{"compound": "the gas-phase dissociative ionization e⁻ + PHBr → PH + Br⁺ + 2 e⁻", "method": "CCSD(T)//ωB97X-D3(BJ)", "remark": "not checked against measurements", "thermochemical threshold at 0 K [eV]": 14.31}
{"compound": "loss of one H atom from adsorbed CH2CCHC to the Ru(10-11) surface, leaving CHCCHC* and H*", "method": "RPBE//rev-vdW-DF2", "energy barrier for the surface reaction from the adsorbed initial state [eV]": 0.44}